PBEsol predicts that ordered In0.25Ga0.75Ni [R-3m, No. 166] (+4.5% [11-20] uniaxial strain, lateral dimensions fixed) has a density of states within about 0.2 eV of the Fermi level of 0.462 states/eV per atom, an energy relative to the unstrained cell of 17.65 meV/atom and a uniaxial stress, positive in tension of 9.448 GPa.

PBEsol gives PdGaF6 [P-1, No. 2] a formation energy of -1.87 eV per atom.